Computed values

Compound & Case & Functional & Remark & Result \\
\hline
gaseous ZrCl3(PH3) & name: trichloro(phosphine)zirconium & ωB97M-V//ωB97X-D3(BJ) & not checked against measurements & adiabatic EA 1.40 eV \\
gaseous SeO2Cl2 & name: dichlorodioxoselenium & ωB97M-V//ωB97X-D3(BJ) & - & adiabatic EA 3.60 eV \\
gaseous SeF4 & name: selenium tetrafluoride & ωB97M-V//ωB97X-D3(BJ) & - & adiabatic EA 2.27 eV \\
gaseous Ga(allyl) & name: (allyl)gallium & CCSD(T)//ωB97X-D3(BJ) & not checked against measurements; more diffuse functions might bind the anion more; the ion is at best metastable & adiabatic electron affinity (AEA) for forming the rearranged anion 0.01 eV; vertical detachment energy (VDE) of the structurally rearranged anion 0.12 eV \\
gaseous SeHF & name: fluorohydridoselenium & r2SCAN-D4//ωB97X-D3(BJ) & this method's mean absolute error is over its lab check's limit & adiabatic EA 1.32 eV \\
gaseous CoCl2(C2H4) & name: dichloro(ethylene)cobalt & B2GP-PLYP-D3(BJ)//ωB97X-D3(BJ) & not checked against measurements; spin-contaminated & adiabatic EA 2.35 eV; anion VDE 2.95 eV \\
gaseous ZrBr3 & name: zirconium tribromide & r2SCAN-D4//ωB97X-D3(BJ) & not checked against measurements; a ground state's spin is unsure & adiabatic EA 1.48 eV; anion VDE 1.72 eV \\
gaseous Fe(C6H6) & name: (benzene)iron & ωB97M-V//ωB97X-D3(BJ) & not checked against measurements; spin-contaminated; a ground state's spin is unsure & adiabatic EA 0.24 eV \\
gaseous Al(tBu)Cl2 & name: (tert-butyl)dichloroaluminium & B2GP-PLYP-D3(BJ)//ωB97X-D3(BJ) & not checked against measurements & adiabatic EA 0.93 eV; anion VDE 1.95 eV \\
gaseous Ni(CO)3(NH3) & name: amminetricarbonylnickel & B2GP-PLYP-D3(BJ)//ωB97X-D3(BJ) & not checked against measurements; spin-contaminated & adiabatic electron affinity (AEA) with the anion as a loose complex of fragments 0.08 eV; VDE (fragmented anion, loosely held together) 1.16 eV \\
gaseous SnMe3(NEt2) & name: (diethylamido)trimethyltin & PBE0-D3(BJ)//ωB97X-D3(BJ) & not checked against measurements; the ion is at best metastable & adiabatic EA -0.45 eV; anion VDE 0.96 eV \\
gaseous AlCl2(PMe3) & name: dichloro(trimethylphosphine)aluminium & ωB97M-V//ωB97X-D3(BJ) & not checked against measurements & adiabatic EA 1.47 eV \\
gaseous Ni(NMe2) & name: (dimethylamido)nickel & ωB97M-V//ωB97X-D3(BJ) & not checked against measurements; a ground state's spin is unsure & adiabatic EA 0.78 eV; anion VDE 0.86 eV \\
gaseous P(OH)2 & name: dihydroxophosphorus & r2SCAN-D4//ωB97X-D3(BJ) & not checked against measurements; a ground state's spin is unsure & adiabatic electron affinity (AEA) with the anion as a loose complex of fragments 0.70 eV; VDE (fragmented anion, loosely held together) 2.01 eV \\
gaseous SF5 & name: sulfur pentafluoride & PBE0-D3(BJ)//ωB97X-D3(BJ) & this method's mean absolute error is over its lab check's limit & adiabatic EA 3.87 eV \\
gaseous AuI & name: gold monoiodide & r2SCAN-D4//ωB97X-D3(BJ) & not checked against measurements & adiabatic EA 2.22 eV \\
gaseous dmae & name: 2-dimethylaminoethoxyl radical & ωB97M-V//ωB97X-D3(BJ) & - & adiabatic EA 1.74 eV \\
gaseous TaI & name: tantalum monoiodide & ωB97M-V//ωB97X-D3(BJ) & not checked against measurements; includes a large, rough spin-orbit shift; a ground state's spin is unsure & adiabatic EA 1.93 eV \\
gaseous CH2ClBr & name: bromochloromethane & B2GP-PLYP-D3(BJ)//ωB97X-D3(BJ) & not checked against measurements & adiabatic electron affinity (AEA) with the anion as a loose complex of fragments 0.93 eV \\
gaseous Mo(acac)2 & name: bis(acetylacetonato)molybdenum & B2GP-PLYP-D3(BJ)//ωB97X-D3(BJ) & not checked against measurements; a ground state's spin is unsure & adiabatic electron affinity (AEA) for forming the rearranged anion 0.60 eV; vertical detachment energy (VDE) of the structurally rearranged anion 1.49 eV \\
gaseous SiCl(thf) & name: chloro(tetrahydrofuran)silicon & ωB97M-V//ωB97X-D3(BJ) & not checked against measurements & adiabatic electron affinity (AEA) with the anion as a loose complex of fragments 0.64 eV \\
gaseous CH2FCHF2 & name: 1,1,2-trifluoroethane & PBE0-D3(BJ)//ωB97X-D3(BJ) & not checked against measurements; the ion is at best metastable & adiabatic electron affinity (AEA) with the anion as a loose complex of fragments -0.40 eV; VDE (fragmented anion, loosely held together) 3.66 eV \\
gaseous SiHF2I & name: difluoroiodosilane & r2SCAN-D4//ωB97X-D3(BJ) & not checked against measurements & adiabatic EA 0.65 eV; anion VDE 2.49 eV \\
gaseous SiCl2Br2 & name: dibromodichlorosilane & ωB97M-V//ωB97X-D3(BJ) & not checked against measurements & adiabatic EA 1.07 eV; anion VDE 2.85 eV \\
gaseous NiCl & name: nickel monochloride & ωB97M-V//ωB97X-D3(BJ) & not checked against measurements; an electronic state is unsure; a ground state's spin is unsure & adiabatic EA 1.34 eV \\
gaseous Ge(CH2SiMe3)Cl2 & name: dichloro(trimethylsilylmethyl)germanium & ωB97M-V//ωB97X-D3(BJ) & not checked against measurements & adiabatic EA 2.95 eV \\
gaseous GeH3F & name: fluorogermane & B2GP-PLYP-D3(BJ)//ωB97X-D3(BJ) & not checked against measurements; the ion is at best metastable & adiabatic EA -0.51 eV; anion VDE 1.40 eV \\
gaseous GaH2(NHMe2) & name: (dimethylamine)dihydridogallium & ωB97M-V//ωB97X-D3(BJ) & not checked against measurements & adiabatic electron affinity (AEA) with the anion as a loose complex of fragments 0.65 eV \\
gaseous SiMe3(O2CH) & name: (formato)trimethylsilane & PBE0-D3(BJ)//ωB97X-D3(BJ) & not checked against measurements; the ion is at best metastable & adiabatic EA -0.85 eV; anion VDE 1.40 eV \\
gaseous InMe2(CO) & name: carbonyldimethylindium & ωB97M-V//ωB97X-D3(BJ) & not checked against measurements & adiabatic EA 1.18 eV \\
gaseous Ni(CO)3(py) & name: tricarbonyl(pyridine)nickel & PBE0-D3(BJ)//ωB97X-D3(BJ) & not checked against measurements & adiabatic EA 0.44 eV; anion VDE 0.51 eV \\
gaseous MgMe2 & name: dimethylmagnesium & ωB97M-V//ωB97X-D3(BJ) & not checked against measurements; the ion is at best metastable & adiabatic EA -0.05 eV; anion VDE 0.32 eV \\